| Crystal | Symmetry | Case | Method | Result |
|---|---|---|---|---|
| Cu2AlGaO4 | Imm2 | -0.5% biaxial strain in the (001) plane | r2SCAN | lattice constant a 2.892 Å; lattice constant b 22.66 Å; lattice constant c 5.066 Å; density 5.759 g/cm³; mean distance to the nearest neighbour 1.873 Å; shortest distance from Cu to its first shell of neighbours 1.849 Å |
| CNH6F | - | 2D sheet | r2SCAN | lattice constant a 4.463 Å; height between the outermost atoms 2.188 Å |
| K3Cl2Br | P-6m2 | P-6m2 order with 38% unlike pairs | PBE | lattice constant a 4.440 Å; lattice constant c 11.90 Å; density 2.191 g/cm³; mean distance to the nearest neighbour 3.220 Å |
| HfZrN2 | Amm2 | - | PBEsol | lattice constant a 5.415 Å; lattice constant b 3.144 Å; lattice constant c 5.445 Å; density 10.67 g/cm³; mean distance to the nearest neighbour 2.260 Å |